Cu2ScY in P4/mmm | PBEsol | ρ: 5.914 g/cm³ | mean distance to the closest neighbouring atom: 2.876 angstrom | average distance d_avg from Y to the 8 nearest atoms: 2.876 angstrom | average distance d_avg from Sc to the 8 nearest atoms: 2.876 angstrom
diamond cubic Si in Fd-3m, (001) surface, 13.6 Å film, hydrogen-capped | PBEsol | z_max − z_min of the non-H nuclei in the slab: 12.18 angstrom | d_min (non-H atoms only): 2.342 angstrom
Sn3Si2GeO12 in P2 | PBE (remark: doubtful) | reciprocal of the direction-averaged inverse hole effective mass: 5.203 mₑ
Ag2Y3 in P4/mbm, (100) slab, thickness t = 8.3 Å | PBE | surface energy γ: 1.0 J/m^2
Pd5PtSi3 in Amm2 | r2SCAN+D3(BJ)+SOC | DOS within ~0.4 eV of EF: 0.211 states/eV per atom
zinc-blende HgSe in F-43m, (110) surface, 6.6 Å film | PBE | surface energy γ: 0.2 J/m^2
AlBN2 in Pmc2_1, (010) slab, thickness t = 20.1 Å | PET-OMat-S (machine-learned potential) | surface energy γ: 2.8 J/m^2
Ge7Si5 in R3, neutral silicon vacancy (site 3 of 5), 24-atom supercell, Ge-rich conditions | r2SCAN | defect formation energy: 3.2 eV
ZrSn3O8 in Immm, neutral O vacancy (site 1 of 3), 24-atom cell, from the pure elements | MS2 (remark: doubtful: it includes the strain energy of another functional's geometry) | defect formation energy: 4.7 eV
L10 PdAu in P4/mmm | EAM (force field) | mixing energy relative to Pd and Au in the Fm-3m structure: -38.91 meV atom⁻¹
YAl3N4 in Cm, C substituting for N (site 3 of 8), 12.5% C | MS2 | total magnetization of the cell: 1 μB | maximum site-projected spin moment: 0.338 μB
TlTaS3 in Pnma, (010) surface, 3.5 Å film | LAK (remark: doubtful: it includes the strain energy of another functional's geometry) | surface energy γ: 0.2 J/m^2